{"compound": "the reactant complex of the gas-phase oxidative addition RhCl(CO) + CH4 → RhH(CH3)Cl(CO)", "system": "triplet", "method": "PW6B95-D3(BJ)//ωB97X-D3(BJ)", "remark": "not checked against measurements; a structure keeps a stray imaginary mode", "enthalpy at 298 K relative to the separated reactants [kJ/mol]": -9.2}
{"compound": "prereaction complex for gas-phase formation of RuH(CH3)(CO)3 from Ru(CO)3 and CH4 by oxidative addition (OA)", "system": "singlet state", "method": "PBE0-D3(BJ)//ωB97X-D3(BJ)", "remark": "not checked against measurements", "enthalpy at 298 K relative to the separated reactants [kJ/mol]": -55.0}
{"compound": "reactant-side complex (gas-phase ligand exchange, Rh(CH2CHCH2)3 + AlH3 → RhH(CH2CHCH2)2 + AlH2(CH2CHCH2))", "system": "singlet state", "method": "r2SCAN-D4//ωB97X-D3(BJ)", "remark": "not checked against measurements", "enthalpy at 298 K relative to the separated reactants [kJ/mol]": -61.5}
{"compound": "pre-reaction adduct for gas-phase formation of SiCl2(OCH3)(CH2CH2CH3) and SiCl(OSiH3)3 from SiCl3(CH2CH2CH3) and Si(OCH3)(OSiH3)3", "system": "singlet; second reactant: a molecular model of a methoxy group; surface modeled: silica", "method": "PW6B95-D3(BJ)//ωB97X-D3(BJ)", "remark": "not checked against measurements", "enthalpy at 298 K relative to the separated reactants [kJ/mol]": -32.2}